Ca2ZrTiSi2O10 (P-1, no. 2) | PBE0 | εs: 19.9
BaAg2SnS4 (I222, no. 23) | phonons at Γ and the response to a field (r2SCAN+rVV10) | low-frequency dielectric constant used as input to AMSET: 11.5 | effective energy of the polar optical phonons: 23 meV
α-Zn2V2O7, gap: HSE06, wavelength: 589, thickness: 500 | r2SCAN+rVV10 with independent particles and HSE06's gap, at 589 nm | n at 589 nm (for ħω < direct Eg): 2.14 | refractive-index anisotropy Δn at 589 nm (when below the direct energy gap): 0.144
SrO3 (P-421m) | DFT-HSE06 | calculated bandgap energy: 4.52 eV
Mg2CdZn2Te5 (I-4m2, no. 119) | r2SCAN+rVV10 | max. principal κL (300 K, BTE, r2SCAN): 6.46 W m-1 K-1 | κL enhancement of the isotopically pure crystal over natural abundance at room temperature in r2SCAN with van der Waals interactions: 2.62 %
K2Te(111) (Fm-3m, no. 225) | r2SCAN+rVV10 | surface energy σ: 0.20 J/m²
LiGeF3 (R3m, no. 160) | HSE06 with spin-orbit coupling | Eg,dir − Eg (HSE06+SOC): 0.32 eV | spin–orbit lowering of the HSE06 gap Eg: 0.00 eV
Sr4MnTiO8 (Cmmm) | r2SCAN+U | V/N: 13.2 A^3/atom
BaGeTeO6 (P312, no. 149) | Boltzmann equation in r2SCAN | r2SCAN BTE coherent share of κ_lat at room temperature: 2.19 % | lattice thermal conductivity anisotropy ratio κ_max/κ_min at room temperature (BTE, r2SCAN): 2.21 | lowest directional κL at room temperature (r2SCAN, phonon BTE): 4.52 W m-1 K-1 | mean relative phonon linewidth at room temperature (BTE, r2SCAN): 1.11 % | κl,avg at room temperature (r²SCAN): 8.18 W m-1 K-1
RhAs (Pnma, no. 62) | DFT (LDA) | ρ_calc: 9.84 g cm⁻³ | signed distance to the hull of all other phases (positive above): -6 meV per atom | density of states at the Fermi level: 0.46 per eV per atom [experiment: density 9.72 g/cm³ (cherepanovite)]
NaNb3O6 (Immm), (101) surface | DFT-r2SCAN | surface energy σ: 0.65 J/m²
spinel MgCo2O4(311), spin polarization neglected | DFT-r2SCAN | surface energy σ: 2.19 J/m²
Lu3Au3Bi4 (I-43d, no. 220) | DFT-HSE06 | calculated bandgap energy: 0.51 eV
GeSe (Cmcm, no. 63), orbitals: Ge Se | r2SCAN+D4 | Ge-s character of the states at the Fermi energy in an isolated layer: 21 % | Ge p contribution to the monolayer DOS at the Fermi level: 24 % | Se-s character of the states at the Fermi energy in an isolated layer: 0.00 % | Se p contribution to the monolayer DOS at the Fermi level: 53 %
BaAgGa6 (P4/mmm) | DFT-r2SCAN | net magnetic moment μ: 0.00 Bohr magnetons per atom
LaAuO2 (R-3m, no. 166) | HSE06, of the electrons alone, at long wavelengths | n_max − n_min: 0.028 | refractive index (RI): 2.092
ordered ZnTe0.5S0.5 (Cm, no. 8) | HSEsol (remark: without LO-TO splitting) | highest phonon wavenumber at q = 0 (without LO–TO splitting): 314 cm^-1
MgAl2GeN4 (Pmn21), (110) surface | DFT-r2SCAN | surface energy σ: 2.06 J/m²
TiCo7 (Fm-3m, no. 225) | DFT-r2SCAN | incompressibility: 192 GPa
TlHfTe2 (P-3m1, no. 164) | r2SCAN+rVV10, from the Fermi surface | average Drude plasma frequency: 3.76 eV
CaGeSe2 (Pm) | AMSET without the carriers' screening of phonons (r2SCAN's bands fitted to HSE06's, with spin-orbit coupling) | hole mobility at 900 K (AMSET): 18 cm²/(V s) | AMSET power factor S²σ at optimal hole doping at 900 K: 15.1 μW/(cm K²) | S (AMSET, p = 10¹⁹ cm⁻³, T = 900 K): 386 μV K⁻¹ | ZT_max (p-type, T = 900 K, κph assumed): 0.68 | AMSET hole mobility along the second-best axis at 900 K: 19 cm²/(V s) | polar optical phonon scattering rate of holes in the pure crystal at 900 K: 227.0 per ps
Y2ZnS4 (Pnma) | r2SCAN with the gap of HSE06, with independent particles | optical constant k of the film at 365 nm: 0.00 | n_film(365 nm): 2.71
luzonite-type In0.25Ga0.75P | DFT-HSE06 | V/N: 21.6 A^3/atom
Nb7Mo2 (Immm, no. 71) | DFT-r2SCAN | spread of the SC gap Δ(k) over the FS (r2SCAN, incl. any SOC correction): 43 % | intrinsic London penetration depth from r²SCAN, with any correction for spin-orbit coupling: 42 nm | r2SCAN superconducting coherence length in the clean limit, including any spin-orbit correction: 27 nm | λ × mean-squared phonon energy from r2SCAN (SOC correction included, if any): 327 meV² | logarithmic average phonon frequency ω_log in r2SCAN, including any spin-orbit correction: 11.4 meV | Bc(0 K): 210 mT